| compound | space group | case | method | remark | result |
|---|---|---|---|---|---|
| Al(CH₃)₃* → Al(CH₃)₂* + CH₃* on Al-terminated Al₃Ta(110) | - | - | rev-vdW-DF2 | this method puts whole depositions too far uphill | reaction energy with each species adsorbed separately 0.18 eV |
| reaction Ir(acac)(CO)2* + H* → Ir(CO)2* + Hacac* on Al/Ir-terminated IrAl(110) | - | Hacac: acetylacetone (enol), acac: acetylacetonate | r2SCAN+rVV10//rev-vdW-DF2 | the same calculation in rev-vdW-DF2 missed its lab check; the saddle is only one stage's, and another may be higher; DFT didn't follow the whole path | E_act vs. separately adsorbed reactants 1.51 eV |
| amorphous SiO₂ surface with 4.1 OH groups per nm² | - | band of the symmetric C-H stretch of CH2 bonded to C and Si (one mode per cell) at the reacting site after the step O-H* + Si(nPr)(OMe)3 → O-Si(nPr)(OMe)2* + MeOH, 1.5 nm² cell | PBEsol | such values missed their lab check in r2SCAN+rVV10; one small patch, and a learned potential made the glass; the product may have lower forms | wave number (harmonic) 2925 1/cm |
| a-SiN:H with 20 at.% H (Si₄₄N₆₂H₂₆ model) | - | reaction Si-H + HF → Si-F + H2 of one molecule with one Si-H bond, at one 1.47 Å bond picked as typical, with the attacked Si bonded to H at 1.47, N at 1.74, N at 1.75 and N at 1.77 Å, and the leaving H to 1 Si, at the transition state | r2SCAN+rVV10 | the glass is a bond-switching model | partial-Hessian imaginary frequency (remaining host atoms fixed) 573 1/cm; separation between the Si under attack and the departing H 1.72 Å; r(Si_attacked–F_molecule) 2.18 Å; distance d(F–H) between the molecule's F and the H being transferred 1.35 Å; interatomic distance from the departing H to the transferring H 0.85 Å |
| gas-phase reaction YCl3 → YCl2 + Cl | - | - | a collision-limit estimate on ωB97M(2)//PBE0-D3(BJ) | not checked against measurements | common logarithm of an upper bound on the high-pressure-limit rate constant in s⁻¹ at 200 °C -39.0; common logarithm of an upper bound on the high-pressure-limit rate constant in s⁻¹ at 300 °C -29.2; common logarithm of an upper bound on the high-pressure-limit rate constant in s⁻¹ at 400 °C -22.3 |
| bare C54-TiSi₂(001) slab | - | reaction Ru(tmm)(CO)3 → Ru(tmm)(CO)2* + CO* (Ru(tmm)(CO)3 = tricarbonyl(trimethylenemethane)ruthenium) at a full inhibitor layer of butanethiol (bound by BuSH → C4H9S* + H*; 5.1 per nm²), less one molecule per cell,, 1.57 nm² cell, gas at 10 Pa | transition-state theory on optB88-vdW//r2SCAN+rVV10 | not checked against measurements; from a constrained structure, not a true saddle; the product can fall back, so it assumes a further step that takes 1 s; the slab has a lower form; with estimated vibrations | common logarithm of the net per-site reaction rate in s⁻¹ at 150 °C, competition from other reactions ignored -18.0; common logarithm of the net per-site reaction rate in s⁻¹ at 250 °C, competition from other reactions ignored -17.5; common logarithm of the net per-site reaction rate in s⁻¹ at 350 °C, competition from other reactions ignored -17.1 |
| CCHC(C)CH(C)O(a) → CCHC(C)CHC(a) + O(a) on the Ru(10-11) facet | - | - | r2SCAN+rVV10//rev-vdW-DF2 | the same calculation in rev-vdW-DF2 missed its lab check | activation energy from the adsorbed reactant 0.30 eV |
| Nb₇BaO₉ | #123 | r2SCAN structure | r2SCAN | - | ballistic conductance per unit area across the (001) plane 0.127 ×10¹⁵ S/m²; ballistic conductance per unit area across the (100) plane 0.339 ×10¹⁵ S/m²; ballistic conductance per unit area across the (110) plane 0.324 ×10¹⁵ S/m²; ballistic conductance per unit area across the (101) plane 0.323 ×10¹⁵ S/m²; ballistic conductance per unit area across the (111) plane 0.318 ×10¹⁵ S/m² |
| amorphous HfO2 with 6.7 OH per nm² | - | F atom (bonded to 2 Hf of the surface) of reacted XeF2 (split into Xe (with no bond to the surface) and 2 × F (on Hf)), coverage 0.84 per nm² | r2SCAN ΔSCF on r2SCAN+rVV10 geometries | its lab check passed, but had no case like this; one small patch, and a learned potential made the glass; other products may be lower | EB(F 1s) (adsorbate-free surface E_vac = 0, calibrated to one experimental line) 688.97 eV |
| amorphous Al2O3 with 7.2 OH per nm² | - | reaction O-H* + MoO2Cl2 → O-MoO2Cl* + HCl at a full inhibitor layer of HCOOH (bound by HCOOH + OH* → CHO2* + H2O; 4.5 per nm²), less one molecule per cell,, 1.11 nm² cell, gas at 10 Pa | transition-state theory on optB88-vdW//r2SCAN+rVV10 | not checked against measurements; an unconfirmed saddle; one patch of a glass that a learned potential made; the slab has a lower form; with estimated vibrations | common logarithm of the net per-site reaction rate in s⁻¹ at 250 °C, competition from other reactions ignored -3.6; common logarithm of the net per-site reaction rate in s⁻¹ at 400 °C, competition from other reactions ignored -2.8; common logarithm of the net per-site reaction rate in s⁻¹ at 550 °C, competition from other reactions ignored -2.3 |
| amorphous 1:1:2 indium-gallium-zinc oxide | - | O atom (neighbours Ga at 1.81 Å (which has 4 O), Zn at 2.04 Å (4 O), In at 2.13 Å (5 O)), defect-free, quenched sample 2 | HSE06 ΔSCF on r2SCAN geometries | not checked against measurements; a learned potential made the glass | oxygen 1s core-level binding energy minus its mean value in the film without defects -0.45 eV |
| β-Si₃N₄ | - | N vacancy (VN), charge 0, spin 1/2, on the N site with 3 Si at a mean 1.73 Å, about Cs symmetry, nucleus: Si with 3 N at 1.76 to 1.80 Å, 3.02 Å from the atom with the most spin | PBEsol on HSE06 geometries | - | spin density integrated over the atom's Voronoi cell 0.105 electrons |
| amorphous InGaZnO₄ with a surface OH concentration of 6.9 per nm² | - | reaction O-GaMe2* + H2O → O-GaMe(OH)* + CH4 (co-reactant's ligand exchange; following O-H* + GaMe3 → O-GaMe2* + CH4; the grafted Ga is bonded to two O of the surface), 1.16 nm² cell | rev-vdW-DF2//r2SCAN+rVV10 | not checked against measurements; one patch of a glass that a learned potential made | pre-reaction adsorption energy, negative when bound -0.85 eV; overall reaction energy at the best site found, separated reactants to separated products -1.22 eV |
| c-Si | - | In-C pair (In_{Si}–Cᵢ), charge 0, spin 1/2, about Cs symmetry | DD-PBE0 on HSE06 geometries | sensitive to the k-mesh | total spin population on the C atoms 0.47 electrons; total spin population on the In atoms 0.00 electrons; total spin population on the Si atoms 0.53 electrons |
| Ca+Ta co-substituted GaN in the zinc blende structure (cation site fractions: Ca 16.7%, Ta 8.33%) | - | stress-free, one quasi-random Ga36Ca8Ta4N48 cell | r2SCAN+rVV10 | - | Bader charge of Ga (average) 1.62 e; Bader charge of Ta (average) 2.46 e; Bader charge of Ca (average) 1.44 e; Bader charge of N (average) -1.66 e |
| zinc-blende AlSb | - | P atom occupying an Al lattice site (PAl), neutral, 1e20 defects/cm³ | PBEsol (partly with r2SCAN force constants) + T-matrix and Boltzmann transport | the same calculation in r2SCAN missed its lab check; from a small supercell, whose images affect the defect strongly | reduction in lattice thermal conductivity at room temperature 63 %; excess thermal resistivity at room temperature 42 m K/kW |
| Au₂Sr₃ | #148 | r2SCAN structure | r2SCAN + Boltzmann transport with a constant mean free path | not checked against measurements | [ρ(B) − ρ(0)]/ρ(0) (orbital, B ⊥ J, mean of three axes, Bλ = 100 T nm) 5.8 %; [ρ(B) − ρ(0)]/ρ(0) (orbital, B ⊥ J, mean of three axes, Bλ = 1000 T nm) 100 %; orbital Δρ/ρ (B ∥ I, three-axis average, Bℓ = 100 T nm) 3.4 %; orbital Δρ/ρ (B ∥ I, three-axis average, Bℓ = 1000 T nm) 46 % |
| 4H-SiC(0001), with one OH on each top Si atom | - | ordered monolayer of the silanetriol C18H40O3Si (O-H* + R-Si(OH)3 → O-Si(OH)2R* + H2O, R = octadecyl), 4.07 molecules per nm², 1 per cell | rev-vdW-DF2 | this kind of calculation missed its lab check; on the hexagonally stacked one of this polytype's two terraces; the silanes aren't cross-linked | monolayer thickness (top atom of the uncoated surface to top atom of the molecules, excluding H) 18.5 Å |
| Cl⁺ fragment ion production via e⁻ + Si(SiH₃)Cl₃ → Si(SiH₃)Cl₂ + Cl⁺ + 2e⁻ in the gas phase | - | - | ωB97M-V//ωB97X-D3(BJ) | not checked against measurements | thermochemical threshold at 0 K 17.64 eV |
| aqueous conversion of [Zn(C2H8N2)(H2O)4]²⁺ (octahedral, singlet, ligand bound by 2 amine N) to [Zn(C2H8N2)(H2O)3]²⁺ (trigonal bipyramidal, singlet, ligand bound by 2 amine N) | - | balanced by liquid water; ligand, in any protonation state: ethylenediamine | PBE0-D3(BJ)/SMD//B3LYP-D4 with no outer waters | not checked against measurements | standard ΔG at 25 °C 0.2 kJ mol⁻¹ |
| gas-phase dissociation SiMe2(SiMe3) → SiMe2 + SiMe3 | - | - | PBE0-D3(BJ)//ωB97X-D3(BJ) | not checked against measurements | bond dissociation energy D_0 2.52 eV |
| reaction Mo(EtCp)* + O* → Mo(cyclo[C(CHCH3)CHCHCHCH])* + OH* on Mo(110) | - | - | r2SCAN+rVV10//rev-vdW-DF2 | the same calculation in rev-vdW-DF2 missed its lab check; the barrier may be too low, as DFT didn't follow the whole path | E_act vs. separately adsorbed reactants 1.64 eV |
| single B-for-Ni substitution (site depth 3.8 Å) in Ni-terminated δ-Ni₂Si(100) | - | axes b < a < c, B relaxes off the site | rev-vdW-DF2 | this method missed its lab check on pure metals; the clean slab may be magnetic | reaction energy for substituting B for Ni, consuming BH₃(g) and releasing 3/2 H₂(g) and ferromagnetic Ni(s) 0.17 eV |
| B-Nb₂O₅ | - | Ga atom occupying a Nb lattice site (GaNb), with the pure elements as reservoirs | HSE06 | a hybrid suits this metal reservoir poorly; not checked against measurements | ΔHf (EF = E_VBM + Eg/2) 5.78 eV; lowest-formation-energy charge state at midgap -2 e; formation energy (charge 0, Fermi level at VBM) 7.51 eV; formation energy (charge -1, Fermi level at VBM) 8.62 eV; formation energy (charge -2, Fermi level at VBM) 9.95 eV |
| bare Cu(111) | - | tetrakis(dimethylamido)hafnium adsorbed on a full inhibitor layer of trichloro(propyl)silane (bound by Si(nPr)Cl3 → SiC3H7Cl2* + Cl*; 2.0 per nm²), less one molecule per cell,, 1.48 nm² cell | transition-state theory on r2SCAN+rVV10 | not checked against measurements; with estimated vibrations | Arrhenius activation energy for molecular desorption (250 °C) 1.14 eV; log10(A_des / s⁻¹) for molecular desorption at 250 °C 19.1; log10 k_des (k_des in s⁻¹) for desorption of the intact molecule at 150 °C 5.5; log10 k_des (k_des in s⁻¹) for desorption of the intact molecule at 250 °C 8.1; log10 k_des (k_des in s⁻¹) for desorption of the intact molecule at 350 °C 9.9 |
| amorphous In-Ga oxide (In:Ga = 1:1) | - | O atom (bonded to 2 In and 2 Ga; 2.51 Å from the defect) at an O vacancy holding one H (charge -1; as H on metal; the missing O was bonded to 3 In and 1 Ga; nearest metals In at 2.0 Å, Ga at 2.1 Å, In at 2.2 Å, In at 2.4 Å and Ga at 3.2 Å) | r2SCAN | such values missed their lab check; a learned potential made the glass; it may ionize in a larger cell; metals trap two of the electrons, and in HSE06 such forms are almost never as stable as charge +1 | electric quadrupole coupling constant C_Q of the O-17 nucleus 3.20 MHz; EFG asymmetry parameter η 0.77 |
| gaseous (tert-butyl)tris(dimethylamido)tin (Sn(tBu)(NMe2)3) | - | Sn atom (bonded to 3 N and C), isolated molecule | HSE06 ΔSCF on r2SCAN+rVV10 geometries | - | core-level Sn 3d5/2 binding-energy shift (relative to Sn bonded to 4 C in gaseous SnMe4) 0.03 eV |
| H/Ge(110) (H-capped everywhere but the reacting site) | - | band of the Ge-Si stretch of SiH bonded to two Cl and Ge (one mode per cell) at the reacting site after the step SiH2Cl2(g) → SiHCl2* + H* (at two bonded surface atoms (bare Ge and bare Ge)), 1.4 nm² cell | PBEsol | the product may have lower forms | wave number (harmonic) 319 1/cm |
| tetragonal PbTiO3 | P4mm | As on Pb's site, with the pure elements as reservoirs | r2SCAN with HSE06 band edges | not checked against measurements | ΔHf (EF = E_VBM + Eg/2) 1.04 eV; lowest-formation-energy charge state at midgap 1 e |
| first transition state in the aqueous cleavage of the Si-O bond of Si(CH3)-O at a corner of the cage Si4O6, whose other corners bear H (a cluster model of a low-k organosilicate) by H3PO4 | - | 3 further explicit waters, etchant at 1 mol/L, associative path; at this point: Si-O forms and H transfer | ωB97M-V/SMD//B3LYP-D4 | - | Wiberg bond order (WBO) of the silicon–oxygen bond to the leaving group 0.55; IAO-derived charge of the silicon center 1.74 e; q_IAO(leaving O) -1.03 e; Wiberg bond index of the forming Si–O bond 0.38 |
| V_O near the interface of orthorhombic Hf₀.₅Zr₀.₅O₂ with its (100) face on amorphous SiO₂ | - | 5.0 Å into the amorphous SiO2 from interface 1, total charge 0, reaction: Si-Si + H2O → Si-OH + H-Si | RPBE + transition-state theory with a kT/h prefactor | one path at one site in one model; may include a change elsewhere in the stack; the start differs between HSE06 and r2SCAN; not checked against measurements | log10(kf/s⁻¹) with zero-point energy correction at 125 °C -2.2; log10(kf/s⁻¹) with zero-point energy correction at 400 °C 4.2 |
| the 180° domain wall on (21-30) in wurtzite Al0.417Ga0.583N | - | an IDB* with a kink every 2½ cells, whose step moves those kinks, one random arrangement of 216 sites | r2SCAN+rVV10 | - | average aluminum bond length within a domain 1.892 Å; average gallium bond length within a domain 1.943 Å; mean Al bond length at the domain wall 1.886 Å; mean Ga bond length at the domain wall 1.936 Å |